[DFT-r2SCAN] hexagonal Ca₂O₈Sn₃ in P6₃mc, #186: incompressibility = 115 GPa
[r²SCAN with independent particles and HSE06's gap] Cs4KLiGa2F12 in R-3m: Abbe coefficient = 95.1, spread of the absorption onset energy E_onset between polarisations = 0.09 eV, high-frequency dielectric constant ε∞ in the independent-particle approximation = 2.20, theoretical maximum solar cell efficiency for a film 500 nm thick = 0.0 %, absorption coefficient at 589 nm = 0.00 per μm
[phonons at Γ and the response to a field (r²SCAN+rVV10)] Sc2TeSe2 in Immm: total (electronic + ionic) dielectric constant passed to AMSET = 20.7, effective polar optical phonon energy = 33 meV
[DFT-r2SCAN] rhombohedral AlGa₃O₆ in R3̄, #148: incompressibility = 240 GPa
[DFT-r2SCAN] Ca2AlCrO5 in Ima2: crystallographic density Dx = 3.76 g/cc, E_compound − E_competing phases = 0 meV/atom, E_coh = 5.90 eV/atom
[r²SCAN+rVV10] orthorhombic Cs₂LiNbTe₄ in Fddd, #70, (001) slab: surface energy γ = 0.14 J m-2
[r²SCAN+rVV10] tetragonal Cd₂S₄Si in I4̄2m, #121: theoretical energy gap = 2.65 eV
[DD-r²SCANH with spin-orbit coupling] tetragonal GeHf₃O₈ in I4̄2m, #121: theoretical energy gap = 7.23 eV
[strained cells' levels (r²SCAN, without spin-orbit coupling)] orthorhombic As₂Rb₂Si in Ibam, #72: deformation potential Ξ of the conduction band = 0.6 eV
[r²SCAN+rVV10] LaSbS3 in Pnma: magnetization M = 0.00 μB/atom
[DFT-r2SCAN] Y5ZnTe4 in I4/m: mean atomic volume = 28.8 A^3/atom
[DFT-r2SCAN] Zr5S2 in C2/c: ⟨ε2^inter⟩ (λ = 800–2500 nm) = 41.5, mean absorption cross section per unit volume of a small sphere in water at wavelengths from 700 to 1350 nm = 4.4 μm² per μm³, mean absorption cross section per unit volume of a small sphere in water at wavelengths from 400 to 700 nm = 14.3 μm² per μm³
[DFT-r2SCAN] SrMnPF in P4/nmm: magnetization M = 0.00 μB/atom
[DFT-r2SCAN] orthorhombic Cu₄Lu₃Si₄ in Immm, #71: incompressibility = 122 GPa
[Boltzmann equation in the hybrid HSE06] cubic Fe₂GeO₄ in Fd3̄m, #227: relative weight of the Wigner coherence term in κ_lat at 300 K (BTE with the HSE06 hybrid functional) = 5.29 %, mode-averaged relative phonon linewidth ⟨Γ/ω⟩ (HSE06 + BTE, 300 K) = 1.87 %
[the bands' velocities (r²SCAN, with PBEsol's spin-orbit correction)] hexagonal PSn₂Ti₆ in P6̄2m, #189: ωp (r2SCAN + SOC correction, if any) = 2.38 eV
[DFT-r2SCAN] monoclinic Cu₂GeS₂Te₂Zn in C2, #5, (100) slab (remark: may be polar): surface energy γ = 0.73 J m-2
[r²SCAN, with independent particles] orthorhombic BiHf in Cmcm, #63: imaginary part of the film's refractive index at 365 nm = 2.64, thin-film refractive index (n) at λ = 365 nm = 3.20
[G₀W₀@r²SCAN] Heusler AlCu₂Sc: hot-electron lifetime at 2 eV (G0W0) = 11.2 fs, mean free path for inelastic scattering of 2 eV electrons at the G0W0 level = 4.5 nm, mean free path for inelastic scattering of 5 eV electrons at the G0W0 level = 0.9 nm, hot-hole lifetime at 2 eV (G0W0) = 6.2 fs, hole IMFP at 2 eV (G0W0) = 3.3 nm
[DFT-r2SCAN] La5N4Cl in C2/m: energy of the first peak relative to the first inflection point = 3.4 eV
[DFT-r2SCAN] tetragonal AgBaGa₆ in P4/mmm, #123, (110) slab: vacuum work function = 3.65 eV
[DFT-r2SCAN] rhombohedral Au₁₇Ba₂ in R3̄m, #166: crystallographic density Dx = 15.52 g/cc, E_compound − E_competing phases = -2 meV/atom, E_coh = 3.59 eV/atom, DOS(EF) = 0.18 per eV per atom
[DFT-r2SCAN] ZrNF in P21/c, (100) surface: ionisation energy = 5.64 eV
[r²SCAN+rVV10] triclinic O₉S₂U in P1̄, #2: formation enthalpy = -2.00 eV/atom